Fe4PtNi3 in C2/m
functional: SevenNet-0 (machine-learned potential)
GH: 50.08 GPa
polycrystalline Young's modulus (Hill): 134.7 GPa
polycrystalline Poisson's ratio ν (Hill average): 0.345
longitudinal wave velocity of the polycrystalline aggregate: 4.499 km/s
polycrystalline transverse sound velocity: 2.188 km/s
θD from elastic constants: 321.5 K

Cs2GeI4 in I4/mmm
functional: PET-OMAD-S (machine-learned potential)
GH: 5.90 GPa
polycrystalline Young's modulus (Hill): 15.46 GPa
elastic constant C11: 34.82 GPa
elastic constant C12: 3.39 GPa
elastic constant C13: 5.32 GPa
elastic constant C33: 25.99 GPa

tetragonal CuTlSe2 (copper thallium selenide) in P-4m2
functional: r2SCAN meta-GGA
GH: 18.66 GPa
polycrystalline Young's modulus (Hill): 50.10 GPa
elastic constant C11: 83.08 GPa
elastic constant C12: 30.94 GPa
elastic constant C13: 46.12 GPa
elastic constant C33: 65.91 GPa

CoAu6 in R-3m
functional: EAM (force field)
GH: 32.08 GPa
polycrystalline Young's modulus (Hill): 90.59 GPa
elastic constant C11: 230.3 GPa
elastic constant C12: 151.8 GPa
elastic constant C13: 137.3 GPa
elastic constant C33: 227.2 GPa

tetragonal LiCd2ScTe4 (lithium cadmium scandium telluride) in I-42m
functional: r2SCAN meta-GGA
GH: 9.98 GPa
polycrystalline Young's modulus (Hill): 27.13 GPa
elastic constant C11: 41.14 GPa
elastic constant C12: 28.23 GPa
elastic constant C13: 27.95 GPa

orthorhombic Pt5Cu intermetallic in Amm2
functional: SevenNet-l3i5 (machine-learned potential)
GH: 41.72 GPa
polycrystalline Young's modulus (Hill): 117.2 GPa
structural energy difference relative to the Cmmm form: 37.19 meV per atom
polycrystalline Poisson's ratio ν (Hill average): 0.405
longitudinal wave velocity of the polycrystalline aggregate: 3.728 km/s
polycrystalline transverse sound velocity: 1.487 km/s

monoclinic CCl2OS in P21/c
functional: SevenNet-l3i5+D3(BJ) (machine-learned potential)
remark: doubtful: it relaxed to a cell whose proportions differ from the given one's by over 8%
GH: 3.14 GPa
polycrystalline Young's modulus (Hill): 7.97 GPa
polycrystalline Poisson's ratio ν (Hill average): 0.268

rhombohedral CdCr2GeO6 in R3
functional: r2SCAN meta-GGA
GH: 94.08 GPa
polycrystalline Young's modulus (Hill): 245.6 GPa
elastic constant C11: 357.2 GPa
elastic constant C12: 171.2 GPa
elastic constant C13: 137.1 GPa
elastic constant C33: 299.7 GPa

cubic Cr3Sn intermetallic in Pm-3n
functional: SevenNet-0 (machine-learned potential)
GH: 42.66 GPa
polycrystalline Young's modulus (Hill): 120.3 GPa
elastic constant C11: 297.1 GPa
elastic constant C12: 186.7 GPa
elastic constant C44: 35.88 GPa
polycrystalline Poisson's ratio ν (Hill average): 0.410

monoclinic K2TlInSb2 (potassium thallium indium antimonide) in Cm
functional: DFT-LDA
GH: 7.41 GPa
polycrystalline Young's modulus (Hill): 20.07 GPa
polycrystalline Poisson's ratio ν (Hill average): 0.355
longitudinal wave velocity of the polycrystalline aggregate: 2.518 km/s
polycrystalline transverse sound velocity: 1.194 km/s
θD from elastic constants: 123.3 K

InAl2PSb2 in Cm
functional: PET-OMat-S (machine-learned potential)
GH: 27.66 GPa
polycrystalline Young's modulus (Hill): 70.56 GPa
polycrystalline Poisson's ratio ν (Hill average): 0.275
Vickers hardness HV from an empirical formula: 4.177 GPa
longitudinal wave velocity of the polycrystalline aggregate: 4.550 km/s
polycrystalline transverse sound velocity: 2.533 km/s

alpha-O in C2/m, started as C2/m
functional: BEEF-vdW
GH: 1.89 GPa
polycrystalline Young's modulus (Hill): 5.24 GPa
maximum site-projected spin moment: 0.820 Bohr magnetons
polycrystalline Poisson's ratio ν (Hill average): 0.388

tetragonal La2CoIr3B4C2 in P42/mcm
functional: MACE-MPA-0 (machine-learned potential)
GH: 66.07 GPa
polycrystalline Young's modulus (Hill): 176.4 GPa
highest zone-center phonon frequency of the computed cell: 1151 1/cm
energy relative to the ordered C222 structure: -1.660 meV per atom
polycrystalline Poisson's ratio ν (Hill average): 0.335
longitudinal wave velocity of the polycrystalline aggregate: 5.010 km/s

FeCoPt2Ni4 in P-4m2
functional: PET-OMat-S (machine-learned potential)
GH: 92.91 GPa
polycrystalline Young's modulus (Hill): 219.3 GPa
elastic constant C11: 185.8 GPa
elastic constant C12: 73.09 GPa
elastic constant C13: 75.00 GPa
elastic constant C33: 213.1 GPa

Zr8V3CrIr4 in Pm-3m
functional: PET-OMat-S (machine-learned potential)
GH: 55.64 GPa
polycrystalline Young's modulus (Hill): 150.6 GPa
elastic constant C11: 249.4 GPa
elastic constant C12: 132.3 GPa
elastic constant C44: 53.78 GPa
polycrystalline Poisson's ratio ν (Hill average): 0.353

tetragonal Ag7Cu intermetallic in P4/mmm
functional: GFN1-xTB (tight binding)
GH: 22.16 GPa
polycrystalline Young's modulus (Hill): 62.28 GPa
elastic constant C11: 138.3 GPa
elastic constant C12: 87.87 GPa
elastic constant C13: 102.7 GPa
elastic constant C33: 123.7 GPa